Calculated properties

Calculations on a lone P ad-atom on Al(110) with transition-state theory on r2SCAN+rVV10 (remark: this method missed its lab check on barriers) yield a k_hop per path along the easiest direction (T = 25 °C) of 6.2 s⁻¹, a k_hop per path along the easiest direction (T = 100 °C) of 1200 s⁻¹, a k_hop per path along the easiest direction (T = 250 °C) of 510000 s⁻¹ and a k_hop per path along the easiest direction (T = 400 °C) of 1.4e+07 s⁻¹.
Calculations on an ordered monolayer of the carboxylic acid C7H6O2 (R-COOH → RCOO* + ½ H2, R = phenyl) on bare Nb(110) surface (grafting density 3.72 molecules/nm², 2 per simulation cell) with rev-vdW-DF2 (remark: this kind of calculation missed its lab check; a carboxylate has bent over, and binds through its carbon too) yield a monolayer height, measured from the uncoated surface's highest atom to the molecules' highest atom with H omitted of 5.3 Å.
With PBEsol on HSE06 geometries, we obtain for a Cd(C) center in cubic C (#227) (charge -1, spin 1/2, about C3v symmetry, nucleus: C with 4 C at 1.52 to 1.54 Å, 3.67 Å from the atom with the most spin, mean of 3 alike) (remark: a mean over unlike nuclei or directions) a ¹³C isotropic hyperfine parameter a_iso of 5.23 MHz, a dipolar part of the ¹³C hyperfine interaction, (A∥ − A_iso)/2 of 1.06 MHz and an atomic spin population (Voronoi partitioning) of 0.007 electrons.
Calculations on the gas-phase dissociation SbCl3(OMe2) → SbCl3 + Me2O with CCSD(T)//ωB97X-D3(BJ) (remark: not checked against measurements) yield a ΔE_diss(0 K) of 0.39 eV.
Calculations on the wet-etch scission of the Si-Si bond of the boron-doped silicon model cluster SiF3-SiH2BH3⁻ by OH⁻ (1 M etchant, 3 more waters treated explicitly, associative channel) with PBE0-D3(BJ)/SMD//B3LYP-D4 (remark: this method missed its lab check; continuum solvation is poor at so high a charge) yield a ΔGRC relative to isolated reactants (T = 25 °C) of 36.3 kJ mol⁻¹, a Gibbs free energy of the intermediate (adduct) relative to the separated reactants at 25 °C of -23.7 kJ mol⁻¹, a free energy of the second transition state (Si–Si bond breaking with hydrogen transfer) with respect to the isolated reactants at 25 °C of 94.5 kJ mol⁻¹ and a ΔG of the product complex vs. separated reactants (25 °C) of -129.3 kJ mol⁻¹.
With DD-PBE0 on HSE06 geometries, we obtain for a nearest-neighbor Zn(Si)–Co(i) pair in diamond cubic Si (#227) (charge 0, spin 1/2, about Cs symmetry, nucleus: Si with 4 Si at 2.33 to 2.39 Å and 1 Co at 2.46 Å, 2.46 Å from the atom with the most spin) (remark: the ground state is unsure; may be spin-contaminated) an atomic spin population (Voronoi partitioning) of 0.002 electrons.
With HSE06, we obtain for Ca on Al's site next to Cl on O's site in alpha-Al2O3 (R-3c) (charge +1, spin 1/2, about C1 symmetry, nucleus: Ca with 7 O at 2.09 to 2.86 Å and 1 Cl at 2.51 Å, part of the defect, 4.0 Å from the atom with the most spin) (remark: the isotropic part lacks core polarization) an A_iso(⁴³Ca) of -12.8 MHz and an anisotropic ⁴³Ca hyperfine constant b (A∥ = a + 2b) of -3.73 MHz.
Calculations on a Ni(Al) center in tetragonal Ru2Al3 (#139) (lowest-energy inequivalent site) with optB86b-vdW on r2SCAN geometries (remark: not checked against measurements) yield a Ni impurity formation energy, referenced to bulk Ni and bulk Al of 1.55 eV.
With ωB97M-V//r2SCAN+rVV10, we obtain for the reaction Sc* + NbCl5(g) → [1 Nb in Sc's place, with 2 Cl adsorbed]* + ScCl3(g) at a top Sc atom (originally bonded to 5 O) on bare bixbyite Sc2O3(111) (1.67 nm² cell) (remark: not checked against measurements) a ΔE_conv of -3.75 eV.
With PBEsol on HSE06 geometries, we obtain for a nearest-neighbor Cl(O)–v(O) pair in m-ZrO2 (S = 1/2 center of charge +2 and roughly C1 symmetry, on one O site coordinated by 3 Zr at 2.09 Å on average and another by 3 Zr at 2.09 Å on average) a total spin population on the Cl atoms of 0.07 electrons, a total spin population on the O atoms of 0.28 electrons and a total spin population on the Zr atoms of 0.65 electrons.
Calculations on Sr-substituted polar orthorhombic Hf0.5Zr0.5O2 with Sr on 3.12% of cation sites, having compensating vacancies on 1.56% and uncompensated vacancies on 1.56% of its O sites (no applied stress, one SQS realization with cell contents Zr16Hf15SrO62) with HSE06 on r2SCAN+rVV10 geometries (remark: not checked against measurements) yield a calculated energy gap (counting any defect levels) of 2.30 eV.
Calculations on a nearest-neighbor Al(Ti)–H(i) pair in anatase TiO2 (charge +1, spin 1/2, about Cs symmetry, nucleus: O with 1 Al at 1.92 Å and 2 Ti at 1.92 to 1.97 Å, 2.63 Å from the atom with the most spin, mean of 2 alike) with r2SCAN on HSE06 geometries (remark: a lower, rearranged state exists; in a test radical the isotropic part was over 25% off the all-electron value) yield a ¹⁷O hyperfine coupling (Axx + Ayy + Azz)/3 of -12.9 MHz and a uniaxial hyperfine constant b of the oxygen-17 nucleus (A∥ = a + 2b) of -8.53 MHz.
With r2SCAN+rVV10, we obtain for a loss peak (mostly the C-O stretch of O bonded to C and Ru) in the infrared difference spectrum (after less before, reacting groups only, field normal to the surface, 20 cm-1 line width) of the step W(CO)5* → W(CO)4* + CO* (earlier: W(CO)6 dissociates at its bond to CO) on bare Ru(0001) (1.0 nm² cell) (remark: not checked against measurements; the product may have lower forms) a magnitude of the negative IR difference peak per cell, as the intensity of one line of equal height of 1.6 km/mol.
With r2SCAN, we obtain for ZrN (Fm-3m) (in tension along [110], other stresses relaxed) (remark: past the first instability in r2SCAN) a separation of the zirconium–nitrogen neighbours most extended by the load at 37.5% applied tensile strain of 2.705 Å, a separation of the zirconium–nitrogen neighbours most extended by the load at 40% applied tensile strain of 2.741 Å, a separation of the zirconium–nitrogen neighbours most extended by the load at 42.5% applied tensile strain of 2.777 Å and a separation of the zirconium–nitrogen neighbours most extended by the load at 45% applied tensile strain of 2.814 Å.
Calculations on O interstitial near the amorphous Al2O3/amorphous In3GaZn2O8 interface (a-Al2O3, 1.4 Å from interface 2, neighbours 1 Al + 2 O at q = +2, 3 Al + 1 In at q = -2) with HSE06 (remark: one site in one model; one charge is only metastable; the glass itself may hold the carrier; this method missed its lab check) yield a defect level (+2/+1) above EV of a-In3GaZn2O8 of -0.06 eV, an energy from the +2/+1 transition level up to the amorphous In3GaZn2O8 CBM of 2.32 eV, a defect level (+2/+1) above EV of a-Al2O3 of 0.39 eV and an energy from the +2/+1 transition level up to the amorphous Al2O3 CBM of 5.05 eV.
Calculations on an Au(Ga) center in cubic GaAs (net charge 0, S = 1 spin state, roughly trigonal (C_3v)) with r2SCAN on HSE06 geometries (remark: the ground state is unsure; sensitive to the k-mesh) yield a total spin population on the As atoms of 1.45 electrons, a total spin population on the Au atoms of 0.32 electrons and a total spin population on the Ga atoms of 0.24 electrons.
Calculations on the TiN/Al0.67Sc0.33N/TiN stack in short circuit ((0001)-oriented wurtzite film, Ti-terminated (111) electrodes) (8 cation planes thick, ordered alloy with zigzag chains of the rarer cation, rock-salt TiN strained to fit the film, abrupt single-domain model, with 1/3 H added for each outermost cation at its top interface, polarized toward the top interface) with RPBE on r2SCAN+rVV10 geometries (remark: not checked against measurements; the electrode is strained by up to 5.6%) yield a normal component of the electric field within the film (negative if directed against the polarisation) of 4.1 MV/cm.
With transition-state theory on HSE06-D3(BJ)//r2SCAN+rVV10, we obtain for the etch step (*Ge)(*GeH)GeF2 + HCl(g) → (*GeH)GeClF2 + *GeH (HCl breaking the Ge-Ge back bond; once the site has reacted with 1 HF) on Ge(110) with a monolayer of H (one on each outermost Ge atom) (1.36 nm² slab model) (remark: r2SCAN+rVV10 missed its lab check on barriers) a common logarithm of the rate in s⁻¹ per empty site for crossing the barrier from the gas at 1 Torr and 25 °C of -22.9, a common logarithm of the rate in s⁻¹ per empty site for crossing the barrier from the gas at 1 Torr and 250 °C of -11.8, a common logarithm of the rate in s⁻¹ per empty site for crossing the barrier from the gas at 1 Torr and 600 °C of -5.8, a log base 10 of the per-second reaction rate constant of the adsorbed species at 25 °C of -18.0, a log base 10 of the per-second reaction rate constant of the adsorbed species at 250 °C of -5.0 and a log base 10 of the per-second reaction rate constant of the adsorbed species at 600 °C of 1.9.
With r2SCAN, we obtain for a nearest-neighbor P(N)–Ga(i) pair in wurtzite GaN (overall spin moment 0 μB when the defect charge is +3, 1 μB when it is +2, metastable arrangement when it is +2) (remark: one charge is never the lowest (negative U)) a mass-weighted displacement ΔQ between charge states +3 and +2 of 1.86 amu^½ Å and a largest atomic displacement between the +3 and +2 charge states of 0.16 Å.
With PBE0-D3(BJ)/SMD//B3LYP-D4 with no outer waters, we obtain for the aqueous conversion of [Co(C6H6NO6)(H2O)2]⁻ (distorted octahedral, quartet, ligand bound by 1 amine N and 3 carboxyl O) to [Co(C6H6NO6)(H2O)]⁻ (trigonal bipyramidal, quartet, ligand bound by 1 amine N and 3 carboxyl O) (balanced by liquid water; ligand, in any protonation state: nitrilotriacetate) (remark: not checked against measurements) a standard Gibbs energy difference (products − reactants) at 25 °C of -11.5 kJ mol⁻¹.
With DD-PBE0 on HSE06 geometries, we obtain for a nearest-neighbor N(O)–Y(Hf) pair in HfZrO4 (#7) (polar orthorhombic phase, Hf and Zr in alternate (001) planes, charge +3, spin 1/2, on the O site with 2 Hf and 1 Zr at a mean 2.11 Å, about C1 symmetry, nucleus: Y with 7 O at 2.09 to 2.77 Å and 1 N at 2.34 Å, part of the defect, 2.34 Å from the atom with the most spin) an atomic spin population (Voronoi partitioning) of 0.021 electrons.
Calculations on the gas-phase dissociation YCp2(SiH3) → YCp2 + SiH3 with ωB97M-V//ωB97X-D3(BJ) (remark: not checked against measurements) yield a ΔE_diss(0 K) of 2.92 eV.
Calculations on the band of the O-H stretch of weakly hydrogen-bonded OH bonded to Si (one mode per cell) at the reacting site before the step O-HfCl3* + NH3 → O-HfCl2(NH2)* + HCl (earlier: HfCl4 binds at O-H and loses Cl as HCl) on α-cristobalite SiO2(101) with 4.9 single silanols per nm² (1.6 nm² cell) with rev-vdW-DF2 (remark: such values missed their lab check in r2SCAN+rVV10) yield a wave number (harmonic) of 3642 cm-1.
With HSE06, we obtain for a C(O) center in β-Ga2O3 (#12) (charge -1, spin 1/2, on the O site with 3 Ga at a mean 1.87 Å, about Cs symmetry, nucleus: Ga with 1 C at 1.90 Å and 5 O at 1.97 to 2.24 Å, 1.9 Å from the atom with the most spin) a ⁶⁹Ga quadrupole coupling constant of -62.4 MHz, an EFG asymmetry (Vxx − Vyy)/Vzz of 0.34, an atomic spin population (Voronoi partitioning) of 0.007 electrons, a site-projected net spin of s character (PAW sphere) of -0.011 electrons, a local p-channel spin population (PAW-sphere projection) of -0.001 electrons and a d-orbital spin population in the atom's PAW sphere of 0.010 electrons.
With r2SCAN with a full core hole, we obtain for an O atom (neighbours Ga at 1.97 Å (which has 5 O), Zn at 2.04 Å (4 O), In at 2.09 Å (5 O), In at 2.33 Å (7 O)) in In-Ga-Zn oxide (amorphous, 5:1:3 metal atomic ratio) (pristine, quenched model 5, 1 eV broadening, energies calibrated against the measured ZnO peak) (remark: such values missed their lab check; a learned potential made the glass) a X-ray absorption onset E_onset at the O K edge (0.25 Mb criterion) of 531.63 eV, a centre of gravity of the oxygen K-edge X-ray absorption spectrum over 528–548 eV of 538.84 eV, an E_peak (O K-edge XAS, peak 1 of 2) of 533.0 eV and an O K-edge photoabsorption peak location (no. 2 of 2) of 541.2 eV.
With r2SCAN, we obtain for GaAlAs2:Mg (P-4m2, [Mg] = 6.8×10²⁰ cm⁻³, 6.25% of Al sites) (ordered alloy, periodic dopants in charge state q = 0, undoped lattice parameters from r2SCAN, w/o SOC) (remark: the same calculation in HSE06 missed its lab check) a calculated hole-induced band gap change in the pristine host (jellium model, equal carrier density) of 0.013 eV, an optical gap widening in a charged cell of the undoped host with as many holes and a uniform negative background of 0.275 eV, a m*h,opt of the undoped host at matched carrier density with jellium compensation of 0.486 mₑ and an unscreened ħω_p (undoped host, same hole concentration in jellium) of 1.39 eV.
With LAK with a full core hole on r2SCAN geometries, we obtain for an O atom (of a hydroxyl; neighbours Ga at 1.90 Å (which has 5 O), In at 2.09 Å (6 O); H at 0.983 Å; 0.98 Å from the defect) at interstitial H (charge +1; as a hydroxyl; nearest metals Ga at 2.5 Å, Ga at 2.6 Å, Ga at 2.6 Å, Zn at 2.7 Å and In at 2.8 Å) in In-Ga-Zn oxide (amorphous, 2:3:1 metal atomic ratio) (broadened by 1 eV, energy scale aligned to the experimental peak of ZnO) (remark: such values missed their lab check; a learned potential made the glass) a X-ray absorption onset E_onset at the O K edge (0.25 Mb criterion) of 533.75 eV, a centre of gravity of the oxygen K-edge X-ray absorption spectrum over 528–548 eV of 539.97 eV, an E_peak (O K-edge XAS, peak 1 of 2) of 535.2 eV and an O K-edge photoabsorption peak location (no. 2 of 2) of 538.4 eV.
Calculations on polar HfO2 (Pca2_1, No. 29) with 12.5% overall cation-site La occupancy built up by successively filling adjacent cation layers parallel to the bc plane and 3.12% of the O positions left empty to compensate (zero external stress, Hf28La4O62 periodic cell, one domain, index 1 for the long axis and 3 for the polar axis, pointing along P relative to fluorite) with r2SCAN (remark: not checked against measurements) yield an elastic stiffness C44 of 75 GPa, an elastic stiffness C55 of 71 GPa and an elastic stiffness C66 of 96 GPa.
With harmonic transition-state theory on RPBE//rev-vdW-DF2, we obtain for the reaction Al(N(CH3)2)2I* → Al(N(CH3)2)I* + N(CH3)2* on Al/Cu-terminated η2-CuAl(001) (axes b < c < a) (remark: the barrier may be too low, as DFT didn't follow the whole path) a log10(kf/s⁻¹) at 200 °C of 4.1, a log10(kf/s⁻¹) at 300 °C of 5.8, a log10(kf/s⁻¹) at 400 °C of 7.0, a log10 of the reverse rate constant in s⁻¹ at 300 °C, per site at unit coverages of 5.9 and a log10 of the reaction probability per incident gas molecule at 300 °C of -1.2.
Calculations on gaseous SiCl2(NEt2) (name: dichloro(diethylamido)silicon) with binary-encounter-Bethe (BEB) theory on G0W0 levels//ωB97X-D3(BJ) (remark: not checked against measurements) yield an electron collisional ionisation rate coefficient in a Maxwellian plasma with kT_e = 2 eV of 6.3e-16 m³/s, an electron collisional ionisation rate coefficient in a Maxwellian plasma with kT_e = 3 eV of 4.9e-15 m³/s, an electron collisional ionisation rate coefficient in a Maxwellian plasma with kT_e = 5 eV of 3.2e-14 m³/s and an electron collisional ionisation rate coefficient in a Maxwellian plasma with kT_e = 10 eV of 1.7e-13 m³/s.
Calculations on a bilayer of MoSiGeN4 (N-Si-N-Mo-N-Ge-N from the bottom) on MoSi2N4 in AbBcBbA BaAcAaB stacking (anion positions in capital letters, lowest plane first, strained to remove the lattice mismatch) with HSE06 on r2SCAN+rVV10 geometries (remark: not checked against measurements) yield a calculated energy gap of 2.08 eV.
Calculations on a Zn atom (neighbours O at 2.03, 2.06, 2.19 and 2.50 Å; H at 1.57 Å; nearest metal Zn at 2.72 Å; 1.57 Å from the defect) at interstitial H (charge -1; as H on metal; nearest metals Zn at 1.6 Å, Ga at 2.9 Å, In at 3.0 Å, Zn at 3.0 Å and In at 3.5 Å) in In-Ga-Zn oxide (amorphous, 2:1:2 metal atomic ratio) with HSE06 ΔSCF on r2SCAN geometries (remark: not checked against measurements; a learned potential made the glass; usually not the lowest form at this charge; without the cell's charged background, about 0.2 eV higher per unit of positive charge) yield a zinc 2p core-level binding energy minus its mean value in the film without defects of 0.12 eV.